DFT results

MoSi2-type Ti2Zn, (110)-oriented surface, t_film = 4.3 Å
functional: DFT-PBE
electronic DOS in a window of about ±0.2 eV centered on the Fermi energy: 1.942 states/eV per atom

TaNbN2 (P-3m1)
functional: vdW-DF-cx
electronic DOS in a window of about ±0.2 eV centered on the Fermi energy: 0.272 states/eV per atom

BaCoNiAs2 (I-4m2), (100)-oriented surface, t_film = 8.1 Å
functional: DFT (LDA)
electronic DOS in a window of about ±0.2 eV centered on the Fermi energy: 0.740 states/eV per atom
largest atomic spin magnetic moment: 0.000 μ_B

Zr, (111) thin film, approximately 10 Å thick, with Hf on the outermost Zr sites
functional: DFT (r2SCAN)
electronic DOS in a window of about ±0.2 eV centered on the Fermi energy: 1.501 states/eV per atom